Within r2SCAN, Nb3Co3CuInSn2 [Imm2] is found to have a bulk modulus K of 170 GPa. Within r2SCAN, CsZnScSe2S [Cmcm] (elements: metals) is found to have a ΔE for the lowest-energy site swap of two unlike atoms of 1.49 eV. Within r²SCAN+rVV10, Rb6ZnAs2Te [R-3m] is found to have a ΔE_f of -0.74 eV atom⁻¹. Ga2AlP3 [Cmc21] was studied in HSE06, where its computed E_g^dir equals 2.51 eV. A (101)-oriented surface of Li11CuMo6O24 [P1] was studied in r2SCAN, where its surface formation energy equals 0.48 J/m². Ba3La2Sc5O13 [P4/mmm] was studied in r2SCAN, where its bulk modulus K equals 134 GPa. A (111)-oriented surface of Ca4SiTe2 [Cc] was studied in r2SCAN (remark: may be polar), where its surface formation energy equals 0.62 J/m². Ta4Ag3Al4C2 [P-3m1] (compare: mixture) was studied in LDA, where its V_0 (LDA) equals 14.69 Å³ per atom and its formation energy in the local density approximation equals -0.392 eV atom⁻¹. Within r2SCAN, In2AlN3 [Cmc21] is found to have a bulk modulus K of 162 GPa. ordered K0.5Na0.5TlTe2 [P4/mcc] was studied in r²SCAN+rVV10, where its ΔE_f equals -0.58 eV atom⁻¹. Within r²SCAN+rVV10, Rb2Ba4Sr2Ti7O20Cl2 [Fmm2] is found to have a V/N of 13.9 Å³ per atom. Within r2SCAN, a (111)-oriented surface of B2 cobalt aluminide is found to have a surface formation energy of 2.61 J/m². Within r2SCAN, MgHfAs2 [Pnnm] is found to have a net spin moment of 0.00 μB per atom. Within r2SCAN, In4Hf9N6 [P-3m1] is found to have a net spin moment of 0.00 μB per atom. A (100)-oriented surface of Sr4Zn4Ge19 [I-43m] was studied in r2SCAN, where its E_vac − E_F equals 3.91 eV. Ta3Mo3S2 [Amm2] was studied in r²SCAN+rVV10, where its calculated density equals 11.08 g/cm³, its energy relative to the most stable decomposition products equals 277 meV/atom, its cohesive energy per atom equals 6.50 eV atom⁻¹ and its DOS at the Fermi level equals 0.55 per eV per atom.